Simulation summary

crystal	symmetry	system	lab value	method	result
fluorite cadmium(II) fluoride	-	under 10 GPa pressure	CdF2 (Fm-3m) at ambient pressure: electron mass = 0.4 m_e	GLLB-SC	mean electron effective mass 0.47 electron masses
TiRu2Ta	P4/mmm, no. 123	-	-	GGA-PBEsol	formation energy -0.5 eV per atom